Computed values

At the LAK on r2SCAN geometries level, a Ga atom (with a share of the trapped electrons; neighbours O at 1.85, 1.93 and 2.05 Å; nearest metal Zn at 2.54 Å; 1.77 Å from the defect) at an O vacancy holding one H (charge -1; as H on metal; the missing O was bonded to 2 Ga and 2 Zn; nearest metals Ga at 1.8 Å, Zn at 2.1 Å, Zn at 2.1 Å, Ga at 2.4 Å and Ga at 3.3 Å) in amorphous GaZnO_x (Ga/Zn = 2/1) (remark: such values missed their lab check; a learned potential made the glass; metals trap two of the electrons; includes a lasting rearrangement of the glass) shows a ⁷¹Ga quadrupole coupling constant (C_Q) of 29.9 MHz and a quadrupolar asymmetry of 0.84.
According to HSE06 on r2SCAN geometries, a Ga atom (bonded to 5 O; 3.60 Å from the defect) at an O vacancy (charge +2; the missing O was bonded to 3 Ga; nearest metals Ga at 2.2 Å, Ga at 2.3 Å, Ga at 2.4 Å, Ga at 2.9 Å and Ga at 3.3 Å) in amorphous GaZnO_x (Ga/Zn = 5/1) (remark: such values missed their lab check; a learned potential made the glass) has a ⁷¹Ga quadrupole coupling constant (C_Q) of 10.9 MHz.
At the LAK on r2SCAN geometries level, a Ga atom (bonded to 4 O; 2.35 Å from the defect) at interstitial H (charge -1; as a hydroxyl; nearest metals Ga at 2.3 Å, Ga at 2.4 Å, Ga at 2.6 Å, Ga at 2.7 Å and Ga at 2.8 Å) in amorphous In-Ga-Zn-O (In:Ga:Zn = 1:4:1) (remark: such values missed their lab check; a learned potential made the glass; metals trap two of the electrons, and in HSE06 such forms are almost never as stable as charge +1; includes a lasting rearrangement of the glass) shows a ⁷¹Ga quadrupole coupling constant (C_Q) of 21.9 MHz.
At the HSE06 on r2SCAN geometries level, a Ga atom (bonded to 5 O at 1.83 to 2.01 Å) in glassy Ga2O3 (undefected host, quenched structure no. 5) (remark: such values missed their lab check; a learned potential made the glass) shows a ⁷¹Ga quadrupole coupling constant (C_Q) of -9.1 MHz.
According to HSE06 on r2SCAN geometries, a Ga atom (bonded to 4 O and 1 H; to 5 O without the defect; 1.89 Å from the defect) at an O vacancy with one H 3.2 Å away (charge -1; as H on metal; the missing O was bonded to 3 Ga; the metals nearest to the vacant site are Ga at 1.6 Å, In at 1.8 Å, Ga at 2.1 Å, Ga at 3.1 Å and Ga at 3.4 Å) in amorphous InGaO_x (In/Ga = 1/5) (remark: such values missed their lab check; a learned potential made the glass; metals trap two of the electrons, and in HSE06 such forms are almost never as stable as charge +1) has a ⁷¹Ga quadrupole coupling constant (C_Q) of -28.4 MHz.